Computed values

We ran HSE06 on Y3RuSn3Ge2 (P-62m) (+0.75% uniaxial strain along [1-100]) and found that its density of states within about 0.2 eV of the Fermi level is 0.403 states/eV per atom, its energy relative to the unstrained cell is -0.637 meV/atom and its uniaxial stress, positive in tension is -0.763 GPa.

We ran HSE06+D3(BJ) on Hf3SSeTe4 (P3m1) (+1.6% biaxial strain in the (0001) plane, other dimensions held) and found that its density of states within about 0.2 eV of the Fermi level is 0.060 states/eV per atom.

We ran PBEsol on PdHf5 (Cmmm) ([100] axis strained uniaxially by -0.5%) and found that its density of states within about 0.2 eV of the Fermi level is 1.161 states/eV per atom, its energy relative to the unstrained cell is 0.139 meV/atom and its uniaxial stress, positive in tension is -0.397 GPa.

We ran PBEsol on Y2Ni3 (Cmce) and found that its density of states within about 0.2 eV of the Fermi level is 0.725 states/eV per atom, its shear modulus (Hill average) is 29.69 GPa, its Young's modulus (Hill average) is 81.73 GPa, its Poisson's ratio (Hill average) is 0.376, its longitudinal speed of sound in a polycrystal is 4.635 km/s and its transverse speed of sound in a polycrystal is 2.063 km/s.

When Ni5Fe (P4/mmm) is calculated with rMS-RPBEl, the density of states within about 0.2 eV of the Fermi level is 0.934 states/eV per atom, the spin polarisation near the Fermi level is -66.88 % and the largest spin moment on one atom is 2.748 μB.

We ran AM05 on VMo2N (P6_3/mmc) and found that its density of states within about 0.2 eV of the Fermi level is 0.781 states/eV per atom.

We ran r2SCAN on Co5Y2P2 (P4/mmm) and found that its density of states within about 0.2 eV of the Fermi level is 0.466 states/eV per atom, its spin polarisation near the Fermi level is 12.49 % and its largest spin moment on one atom is 1.403 μB.

When Pd2BaSb2 (I4/mmm) ([100] axis strained uniaxially by +2.4%) is calculated with MS-B86bl, the density of states within about 0.2 eV of the Fermi level is 0.414 states/eV per atom, the energy relative to the unstrained cell is 4.320 meV/atom and the uniaxial stress, positive in tension is 2.338 GPa.

When Mg2Fe3Ga (R-3m) is calculated with HSE06, the density of states within about 0.2 eV of the Fermi level is 0.401 states/eV per atom, the spin polarisation near the Fermi level is -27.78 % and the largest spin moment on one atom is 3.190 μB.

When Sr2CoAl (R3m) is calculated with AM05, the density of states within about 0.2 eV of the Fermi level is 0.883 states/eV per atom and the mean Fermi velocity is 2.925 10⁵ m/s.

We ran r2SCAN on RhSc2Mg (P4/mmm) (remark: doubtful) and found that its density of states within about 0.2 eV of the Fermi level is 0.717 states/eV per atom and its mean Fermi velocity is 3.123 10⁵ m/s.

We ran MS-B86bl on TiV2Cu (P4mm) and found that its density of states within about 0.2 eV of the Fermi level is 1.142 states/eV per atom and its mean Fermi velocity is 2.529 10⁵ m/s.